formula	space group	system	method	remark	result
tetragonal ScNiO$_3$	P4mm	-	LDA	-	cell volume per atom 10.0 Å³/atom
trigonal TaCrC$_2$	P3m1	on the lattice of TaCrN2	GGA-PBE	-	density of states within about 0.2 eV of the Fermi energy 0.605 states/eV per atom; mean carrier speed at the Fermi energy 3.113 10⁵ m/s; spin polarisation of the electronic states near the Fermi level -2.45 %; maximum local spin moment 1.543 Bohr magnetons
hexagonal ordered W$_{0.5}$Mo$_{0.5}$Se$_2$	P$\bar{6}$m2	-	LDA	doubtful: it includes the strain energy of another functional's geometry	E$_{form}$ -0.66 eV atom⁻¹
rhombohedral ordered In$_{0.5}$Ga$_{0.5}$AlO$_3$	R3	at 7.5 GPa	WC	-	directional harmonic mean hole mass ⟨1/m$_h$*⟩⁻¹ 1.698 m_0